First-principles data

Task: estimate the HSE06+rVV10 on r2SCAN+rVV10 geometries result for single Re atom on free-standing monolayer 1H-MoS2 with a V_MoS6 vacancy complex (one Mo and its six S neighbours missing) (remark: the same calculation in r2SCAN+rVV10 missed its lab check; includes a lasting relaxation of the sheet; the empty opening is metastable; a lower state that displaces an atom of the sheet isn't counted).
Answer: energy of the most strongly bound site measured from the adatom state on the pristine sheet -5.97 eV

Task: estimate the rev-vdW-DF2 on r2SCAN+rVV10 geometries result for one Re atom on free-standing monolayer h-BN with a six-atom hole (one ring) (remark: the same calculation in r2SCAN+rVV10 missed its lab check).
Answer: energy of the most strongly bound site measured from the adatom state on the pristine sheet -6.16 eV

Q: What does HSE06+rVV10 on r2SCAN+rVV10 geometries give for single Re atom on suspended graphene with a hexavacancy (one C6 ring missing) whose 6 rim atoms are each saturated with one F (remark: the same calculation in r2SCAN+rVV10 missed its lab check)?
A: The energy change from an adatom on the pristine sheet to the transition state for crossing the sheet is 0.90 eV.

Task: estimate the rev-vdW-DF2 on r2SCAN+rVV10 geometries result for one Re atom on free-standing monolayer 1H-WS2 with one W vacancy (remark: the same calculation in r2SCAN+rVV10 missed its lab check).
Answer: energy of the most strongly bound site measured from the adatom state on the pristine sheet -11.30 eV